Calculated properties

With rev-vdW-DF2, we obtain for the reaction 5/2 Al(C2H5)3(g) + 1/2 [RuF5]2(g) → Ru(s) + 5/2 Al(C2H5)2F(g) + 5/2 C2H4(g) + 5/2 HF(g) (remark: this method missed its lab check, putting depositions too far uphill) a reaction energy from total electronic energies of -4.82 eV, a ΔG_rxn (200 °C, each gas at 1 bar) of -8.16 eV, a ΔG_rxn (300 °C, each gas at 1 bar) of -8.82 eV and a ΔG_rxn (400 °C, each gas at 1 bar) of -9.46 eV. Calculations on the reaction SiBr3I* → SiBr2I* + Br* on Si-terminated HfSi(210) (axes b < c < a) with r²SCAN+rVV10//rev-vdW-DF2 (remark: the same calculation in rev-vdW-DF2 missed its lab check; an adsorbate has partly split; a pose with a barely broken bond is lower; a lower path, on which other bonds change too, may exist; the barrier may be too low, as DFT didn't follow the whole path; it probably has a faster way to split) yield an ETS − EIS, with the adsorbed reactant as initial state of 0.17 eV. Calculations on Cr on W's site in free-standing monolayer WSSe (Janus 2H) with dielectric-dependent range-separated hybrid r²SCAN (remark: a charge is only barely stable; such values missed their lab check) yield a (+/0) charge transition level above the VBM of 0.12 eV, a (+/0) charge transition level below the CBM of 2.64 eV and a (+1/0) charge transition level relative to the vacuum level of -5.99 eV. Calculations on SiGe (F-43m) with Mg on 6.25% of the Ge sites (1.5×10²¹ cm⁻³) (ordered alloy, periodic array of neutral dopants, at the undoped r2SCAN lattice, no spin-orbit coupling) with HSE06 on r²SCAN geometries (remark: not checked against measurements; its carriers are neither clearly free nor bound; the valence band edge is ill-defined) yield a dopant-induced shift ΔE of the lowest-lying sublevel of the minority-spin valence-band edge of -0.644 eV, a spectral weight of the lowest VBM-derived level (minority spin) of 34 %, a change in energy with doping of the next-to-lowest level split from the top of the valence band, for minority spin of 0.745 eV and a spectral weight of the second-lowest-energy component of the split valence band maximum in the minority-spin channel of 62 %.